gaseous Nb(O)Me3⁻ (doublet, anion of: trimethyloxoniobium) was studied in ωB97X-D3(BJ), where its highest Hirshfeld spin density on any one methyl ligand equals 0.07.
Within ωB97X-D3(BJ), gaseous SnMe3(OSiMe3)⁻ (doublet, anion of: trimethyl(trimethylsiloxo)tin) (remark: the ion is at best metastable) is found to have a highest Hirshfeld spin density on any one methyl ligand of 0.22 and a Hirshfeld spin population on the trimethylsiloxo ligand of 0.20.
Within ωB97X-D3(BJ), gaseous SnMe3(NH2)⁻ (doublet, anion of: amidotrimethyltin) (remark: the ion is at best metastable) is found to have a highest Hirshfeld spin density on any one methyl ligand of 0.21 and a Hirshfeld N<sub>α</sub> − N<sub>β</sub> for the amido ligand of 0.26.
Within ωB97X-D3(BJ), gaseous SnMe3(acac)⁺ (doublet, cation of: (acetylacetonato)trimethyltin) is found to have a highest Hirshfeld spin density on any one methyl ligand of 0.82 and a Hirshfeld spin population on the acetylacetonato ligand of 0.02.
gaseous GeMe3(NSi2H6)⁺ (doublet, cation of: (disilylamino)trimethylgermane) was studied in ωB97X-D3(BJ), where its highest Hirshfeld spin density on any one methyl ligand equals 0.03 and its Hirshfeld spin population on the disilylamido ligand equals 0.91.
Within ωB97X-D3(BJ), gaseous AlMe3(AsH3)⁺ (doublet, cation of: (arsine)trimethylaluminium) is found to have a highest Hirshfeld spin density on any one methyl ligand of 0.76 and a Hirshfeld spin population on the arsine ligand of 0.01.